Computed values

Task: estimate the scalar-relativistic ωB97M-V result for an isolated pair of neutral Br and Hf atoms (lowest electronic state found, classical scattering by the repulsive part of the potential, by centre-of-mass energy) (remark: not checked against measurements).
Answer: MTCS at 100 eV 4.96 Å², MTCS at 300 eV 3.12 Å², MTCS at 1000 eV 1.74 Å² and MTCS at 3000 eV 0.969 Å²

Task: estimate the scalar-relativistic MP2 result for a two-atom system of uncharged Sn and Te in free space (lowest-energy state found, classical scattering from the repulsive branch, as a function of c.m. collision energy) (remark: not checked against measurements).
Answer: MTCS at 100 eV 5.61 Å² and MTCS at 300 eV 3.67 Å²

Q: What does scalar-relativistic PBE0 give for a two-atom system of uncharged Ca and Ir in free space (lowest-energy state found, classical scattering from the repulsive branch, as a function of c.m. collision energy) (remark: not checked against measurements)?
A: The MTCS at 100 eV is 4.09 Å², the MTCS at 300 eV is 2.65 Å², the MTCS at 1000 eV is 1.50 Å² and the MTCS at 3000 eV is 0.791 Å².

Task: estimate the scalar-relativistic r2SCAN result for an isolated pair of neutral Ar and Sn atoms (lowest electronic state found, classical scattering by the repulsive part of the potential, by centre-of-mass energy) (remark: not checked against measurements).
Answer: MTCS at 100 eV 4.58 Å², MTCS at 300 eV 2.67 Å², MTCS at 1000 eV 1.38 Å² and MTCS at 3000 eV 0.674 Å²

Task: estimate the scalar-relativistic r2SCAN result for an isolated pair of neutral Be and W atoms (lowest electronic state found, classical scattering by the repulsive part of the potential, by centre-of-mass energy) (remark: not checked against measurements).
Answer: MTCS at 100 eV 2.35 Å², MTCS at 300 eV 1.33 Å², MTCS at 1000 eV 0.621 Å² and MTCS at 3000 eV 0.274 Å²

Q: What does scalar-relativistic PBE0 give for a two-atom system of uncharged Li and B in free space (lowest-energy state found, classical scattering from the repulsive branch, as a function of c.m. collision energy) (remark: not checked against measurements)?
A: The MTCS at 100 eV is 0.727 Å², the MTCS at 300 eV is 0.302 Å², the MTCS at 1000 eV is 0.0865 Å² and the MTCS at 3000 eV is 0.0209 Å².

Q: What does scalar-relativistic MP2 give for an isolated pair of neutral C and Sn atoms (lowest electronic state found, classical scattering by the repulsive part of the potential, by centre-of-mass energy) (remark: not checked against measurements)?
A: The MTCS at 100 eV is 2.70 Å², the MTCS at 300 eV is 1.56 Å², the MTCS at 1000 eV is 0.759 Å² and the MTCS at 3000 eV is 0.330 Å².

Q: What does scalar-relativistic Hartree-Fock give for an isolated pair of neutral F and Hf atoms (lowest electronic state found, classical scattering by the repulsive part of the potential, by centre-of-mass energy) (remark: not checked against measurements)?
A: The MTCS at 100 eV is 2.93 Å², the MTCS at 300 eV is 1.80 Å², the MTCS at 1000 eV is 0.958 Å² and the MTCS at 3000 eV is 0.472 Å².

Q: What does scalar-relativistic MP2 give for a two-atom system of uncharged S and Tl in free space (lowest-energy state found, classical scattering from the repulsive branch, as a function of c.m. collision energy) (remark: not checked against measurements)?
A: The MTCS at 100 eV is 4.33 Å², the MTCS at 300 eV is 2.70 Å² and the MTCS at 1000 eV is 1.47 Å².

Q: What does scalar-relativistic MP2 give for a two-atom system of uncharged Ar and Fe in free space (lowest-energy state found, classical scattering from the repulsive branch, as a function of c.m. collision energy) (remark: not checked against measurements; less sure, as one determinant describes the pair poorly; far from CCSD(T), as second order isn't enough)?
A: The MTCS at 100 eV is 3.05 Å², the MTCS at 300 eV is 1.79 Å², the MTCS at 1000 eV is 0.949 Å² and the MTCS at 3000 eV is 0.448 Å².

Q: What does scalar-relativistic LDA give for a two-atom system of uncharged Se and In in free space (lowest-energy state found, classical scattering from the repulsive branch, as a function of c.m. collision energy) (remark: not checked against measurements)?
A: The MTCS at 100 eV is 4.61 Å², the MTCS at 300 eV is 2.98 Å², the MTCS at 1000 eV is 1.68 Å² and the MTCS at 3000 eV is 0.879 Å².

Task: estimate the scalar-relativistic LDA result for a two-atom system of uncharged Y and La in free space (lowest-energy state found, classical scattering from the repulsive branch, as a function of c.m. collision energy) (remark: not checked against measurements).
Answer: MTCS at 100 eV 5.58 Å², MTCS at 300 eV 3.51 Å², MTCS at 1000 eV 1.90 Å² and MTCS at 3000 eV 1.02 Å²